formula & system & method & remark & IR band intensity per simulation cell (sum over both field directions parallel to the surface) [km/mol] \\
\hline
α-cristobalite SiO$_2$(101) with a single-silanol density of 4.9 nm⁻² & band of the symmetric B-Cl stretch of Cl bonded to B (mixed with the skeletal bend at B bonded to two Cl and O; motion of the slab's own bonds; one mode per cell) at the reacting site after the step O-H* + BCl3 → O-BCl2* + HCl, 1.6 nm² cell & DFT-PBEsol & not checked against measurements; the product may have lower forms; less sure, as it couples to atoms that were held; rough, from few k-points & 0.6 \\